r2SCAN+rVV10 run on AlN(10-10) with OH and H coadsorbed one per site on all first-layer Al and N atoms respectively, band of the antisymmetric Al-N stretch of NH bonded to three Al (2 modes per cell) at the reacting site before the step O-H* + MoO2Cl2 → O-MoO2Cl* + HCl, 0.9 nm² supercell (remark: not checked against measurements; less sure, as it couples to atoms that were held) finished: infrared intensity (per cell, field normal to the surface) = 1.2 km/mol
DFT-PBEsol run on α-cristobalite SiO2(101) with 4.9 single silanols per nm², band of the Si-O stretch of O bonded to Hf and Si (mixed with the Hf-O stretch of O bonded to Hf and Si; one mode per cell) at the reacting site before the step O-HfCl3* + MeNH2 → O-HfCl2(NHMe)* + HCl (earlier: HfCl4 binds at O-H and loses Cl as HCl), 1.6 nm² cell (remark: not checked against measurements; rough, from few k-points) finished: infrared intensity (per cell, summed over both in-plane directions) = 240 km/mol
r2SCAN+rVV10 run on bare Ni(111), band of the Ni-O stretch of O bonded to Mo and Ni (2 modes per cell) at the reacting site after the step MoO2Cl2 → MoO2Cl* + Cl*, 0.8 nm² cell (remark: not checked against measurements; the product may have lower forms) finished: infrared intensity (per cell, field normal to the surface) = 0.9 km/mol
DFT-PBEsol run on aminated monoclinic HfO₂(001) with surface densities of 3.8 bridging NH₂/nm² and 3.8 bridging OH/nm², band of the antisymmetric Hf-O stretch of OH bonded to two Hf (mixed with the antisymmetric Hf-N stretch of NH bonded to three Hf; one mode per cell) at the reacting site after the step N-H* + HfCl4 → N-HfCl3* + HCl, 1.1 nm² supercell (remark: not checked against measurements; the product may have lower forms; less sure, as it couples to atoms that were held) finished: infrared intensity (per cell, field normal to the surface) = 2.0 km/mol
DFT-PBEsol run on bare GaAs(110), band of the Ga-N stretch of N bonded to two C and Ga (mixed with the motion of the slab's own bonds; skeletal bend at N bonded to two C and Ga; the lower in wavenumber of 2 such; one mode per cell) at the reacting site after the step SiMe3(NMe2) → SiMe3* + NMe2*, 1.4 nm² cell (remark: not checked against measurements; the product may have lower forms; rough, from few k-points) finished: infrared intensity (per cell, summed over both in-plane directions) = 3.9 km/mol
rev-vdW-DF2 run on β-Si₃N₄(0001) covered with NH₂ (6.0 nm⁻²) and NH (6.0 nm⁻²), band of the symmetric Mo-Cl stretch of Cl bonded to Mo (one mode per cell) at the reacting site before the step N-MoCl4* + NH3 → N-MoCl3(NH2)* + HCl (earlier: MoCl5 binds at N-H and loses Cl as HCl; one surface proton had also moved), 1.5 nm² supercell (remark: not checked against measurements; less sure, as it couples to atoms that were held) finished: infrared intensity (per cell, field normal to the surface) = 12 km/mol
rev-vdW-DF2 run on clean Mo(110), band of the antisymmetric W-C stretch of C bonded to O and W (one mode per cell) at the reacting site after the step W(CO)6 → W(CO)5* + CO*, 1.1 nm² supercell (remark: not checked against measurements; the product may have lower forms) finished: infrared intensity (per cell, field normal to the surface) = 0.3 km/mol
rev-vdW-DF2 run on hydroxylated α-Al2O3(0001), with 15.3 bridging OH per nm², band of the Si-O stretch of O bonded to two Al and Si (one mode per cell) at the reacting site before the step O-H* + O-SiMe2(NMe2)* → (O)2SiMe2* + HNMe2 (earlier: SiMe2(NMe2)2 binds at O-H and loses NMe2 as HNMe2), 1.4 nm² cell (remark: not checked against measurements) finished: infrared intensity (per cell, field normal to the surface) = 160 km/mol
rev-vdW-DF2 run on Si(110) with adsorbed H covering the rest of the surface, band of the Si-H stretch of SiH bonded to three Si (2 modes per cell) beside the reacting site before the step Ge2H6(g) → GeH3* + GeH3* (at two bonded surface atoms (bare Si and bare Ge)), 1.3 nm² supercell (remark: not checked against measurements) finished: infrared intensity (per cell, field normal to the surface) = 20 km/mol
DFT-PBEsol run on clean Ru(0001), band of the C-C stretch of CH bonded to two C and Ru (mixed with the bend of CH bonded to two C and Ru; the higher in wavenumber of 2 such; one mode per cell) at the reacting site before the step C5H5* + H* → CpH (earlier: CpH dissociates at a bond to H), 1.0 nm² supercell (remark: not checked against measurements) finished: infrared intensity (per cell, field normal to the surface) = 0.0 km/mol
rev-vdW-DF2 run on TiN(111), with a full layer of O in the places of the next N, and H on one O in three, band of the antisymmetric C-H stretch of CH3 bonded to Si (6 modes per cell) at the reacting site after the step O-H* + SiMe3(NMe2) → O-SiMe3* + HNMe2, 0.9 nm² cell (remark: not checked against measurements; an idealized termination; the product may have lower forms) finished: infrared intensity (per cell, field normal to the surface) = 5.8 km/mol
rev-vdW-DF2 run on a-InGaZnO₄ surface at a coverage of 6.9 OH/nm², band of the O-H stretch of hydrogen-bonded OH bonded to Ga and In (one mode per cell) at the reacting site before the step O-H* + O-MoO2Cl* → (O)2MoO2* + HCl (earlier: MoO2Cl2 binds at O-H and loses Cl as HCl), 1.2 nm² supercell (remark: not checked against measurements; one small patch, and a learned potential made the glass) finished: infrared intensity (per cell, field normal to the surface) = 87 km/mol
DFT-PBEsol run on bare W(110), band of the skeletal bend at CH bonded to two C and two W (mixed with the W-C stretch of CH bonded to two C and W; one mode per cell) at the reacting site after the step RuCp2 → Ru(C5H5)* + C5H5*, 1.1 nm² cell (remark: not checked against measurements; the product may have lower forms) finished: infrared intensity (per cell, field normal to the surface) = 0.1 km/mol
DFT-PBEsol run on (0001)-oriented hexagonal La₂O₃ with a hydroxylated surface (OH coverage: 10.0 nm⁻²), band of the symmetric La-O stretch of OH bonded to Hf and two La (one mode per cell) at the reacting site after the step O-H* + O-HfCl3* → (O)2HfCl2* + HCl (earlier: HfCl4 binds at O-H and loses Cl as HCl), 1.2 nm² supercell (remark: not checked against measurements; one of several forms of this termination; the product may have lower forms; less sure, as it couples to atoms that were held) finished: infrared intensity (per cell, field normal to the surface) = 0.1 km/mol
DFT-PBEsol run on clean Cu(110), band of the antisymmetric Si-C stretch of CH3 bonded to Si (mixed with the rock of CH3 bonded to Si; one mode per cell) at the reacting site after the step SiMe3(NMe2) → SiMe3* + NMe2*, 1.1 nm² supercell (remark: not checked against measurements; the product may have lower forms) finished: infrared intensity (per cell, field normal to the surface) = 0.4 km/mol